bare Ru(0001) slab, reaction [C6H15O3Si]* + HfCl4 → Cl* + [C6H15O3Si]HfCl3* at a full inhibitor layer of trimethoxy(propyl)silane (bound by Si(nPr)(OMe)3 → SiC6H15O3* + ½ H2; 1.9 per nm²), cell footprint 1.57 nm²; r2SCAN+rVV10 (remark: not checked against measurements; from a constrained structure, not a true saddle); transition-state energy relative to the separated reactants: -0.60 eV; activation barrier from the adsorbed state: 0.37 eV
HfO2 (amorphous), reaction Hf-O + H2 → Hf-H + H-O of one molecule with one Hf-O bond, one site picked for a low-lying product, d(Hf–O) = 1.91 Å, ∠Hf–O–Hf = 140°, attacked Hf bound to 6 O, leaving O to 2 Hf; r2SCAN on r2SCAN+rVV10 geometries (remark: barely checked against measurements; a learned potential made the glass; other bonds change too; probably about 0.2 eV too low, to judge by coupled cluster on molecules; the search is unsure in glasses with a metal; the attacked bond doesn't fully break); transition-state energy relative to the gas-phase molecule and pristine glass: 1.82 eV
bare W(110) slab, reaction Hf(NMe2)4 → Hf(NMe2)3* + NMe2* (Hf(NMe2)4 = tetrakis(dimethylamido)hafnium) at a full inhibitor layer of thiophene (bound by thiophene → C4H4S*; 2.7 per nm²), cell footprint 1.48 nm²; rev-vdW-DF2//r2SCAN+rVV10 (remark: not checked against measurements); transition-state energy relative to the separated reactants: 0.77 eV; activation barrier from the adsorbed state: 1.62 eV; TS energy on the inhibited surface relative to that on the uninhibited surface, each at its best site: 3.77 eV
methyl-functionalized amorphous SiO2 (model of SiOCH) with 2.8 Si-CH3/nm² and 1.4 OH/nm², reaction O-[C3H9Si]* + Ru(EtCp)2 → O-Ru(EtCp)* + [C3H9Si]EtCp (Ru(EtCp)2 = bis(ethylcyclopentadienyl)ruthenium) at a full inhibitor layer of (dimethylamino)trimethylsilane (bound by SiMe3(NMe2) + H* → SiC3H9* + C2H7N; 0.7 per nm²), cell footprint 1.45 nm²; optB88-vdW//r2SCAN+rVV10 (remark: not checked against measurements; a higher saddle may lie on the way; from a constrained structure, not a true saddle; one patch of a glass that a learned potential made; the slab may have a lower form); transition-state energy relative to the separated reactants: 2.76 eV; activation barrier from the adsorbed state: 3.74 eV
amorphous Al2O3 with 7.2 OH/nm², reaction OctPO3H2 → C8H18O3P* + H* (by O-H scission; OctPO3H2 = octylphosphonic acid), cell footprint 2.22 nm²; HSE06-D3(BJ)//r2SCAN+rVV10 (remark: r2SCAN+rVV10 missed its lab check on barriers; one patch of a glass that a learned potential made; other bonds change too; the slab has a lower form); transition-state energy relative to the separated reactants: -2.25 eV
Si(110) surface with each topmost Si atom capped by one hydrogen atom, reaction Si2H6 → SiH2(SiH3)* + H* (opening one of the surface's Si-Si bonds), cell footprint 1.25 nm²; ωB97M-V//r2SCAN+rVV10 with a CCSD(T) cluster correction (remark: r2SCAN+rVV10 missed its lab check on barriers); transition-state energy relative to the separated reactants: 2.65 eV
bare Cu(111), reaction HfCp(NMe2)3 → C11H22HfN3* + H* (by C-H scission; HfCp(NMe2)3 = (cyclopentadienyl)tris(dimethylamido)hafnium) at a full inhibitor layer of trichloro(propyl)silane (bound by Si(nPr)Cl3 → SiC3H7Cl2* + Cl*; 2.0 per nm²), 1.48 nm² cell; rev-vdW-DF2//r2SCAN+rVV10 (remark: not checked against measurements; the inhibitors move aside, over an unknown barrier); transition-state energy relative to the separated reactants: 0.12 eV; activation barrier from the adsorbed state: 0.87 eV; TS energy on the inhibited surface relative to that on the uninhibited surface, each at its best site: 0.47 eV
amorphous Si3N4 with 4.3 NH2 and 4.3 NH per nm², carrying the product of Mo(cht)(CO)3 → Mo(cht)(CO)2* + CO, reaction Mo(cht)(CO)2* + H2 → MoH(cht)(CO)2* + H* (with that H on an atom that held the fragment), 1.16 nm² cell; rev-vdW-DF2//r2SCAN+rVV10 (remark: not checked against measurements; a lower path may exist; its edge-sharing tetrahedra may be unusually reactive; one patch of a glass that a learned potential made; the reference surface relaxed to a lower form; the slab has a lower form); transition-state energy relative to the separated reactants: 1.00 eV
bare Mo(110) slab, reaction Mo(PhEt)2 → C16H19Mo* + H* (by C-H scission; Mo(PhEt)2 = bis(ethylbenzene)molybdenum) at a full inhibitor layer of trimethoxy(propyl)silane (bound by Si(nPr)(OMe)3 → SiC5H13O2* + CH2O* + ½ H2; 2.0 per nm²), cell footprint 1.54 nm²; r2SCAN+rVV10 (remark: not checked against measurements; an unconfirmed saddle); transition-state energy relative to the separated reactants: 0.42 eV; activation barrier from the adsorbed state: 1.27 eV; TS energy on the inhibited surface relative to that on the uninhibited surface, each at its best site: 3.95 eV
clean TiSi2(001) with the C54 structure, reaction MoO2Cl2 → MoO2Cl* + Cl* at a full inhibitor layer of aniline (bound by aniline → C6H6N* + H*; 4.5 per nm²), cell footprint 1.57 nm²; rev-vdW-DF2//r2SCAN+rVV10 (remark: not checked against measurements; from a constrained structure, not a true saddle; the slab has a lower form; the top may be a constrained point on the way into the layer); transition-state energy relative to the separated reactants: 0.58 eV
pristine (100) surface of TiN, reaction Ru(PhEt)(Et-chd) → Ru(PhEt)* + Et-chd* (Ru(PhEt)(Et-chd) = (1-ethyl-1,4-cyclohexadiene)(ethylbenzene)ruthenium), cell footprint 1.16 nm²; RPBE//r2SCAN+rVV10 (remark: r2SCAN+rVV10 missed its lab check on barriers; a lower path may exist; crowded by its periodic images; other bonds change too; the saddle may be that of another motion); transition-state energy relative to the separated reactants: 2.50 eV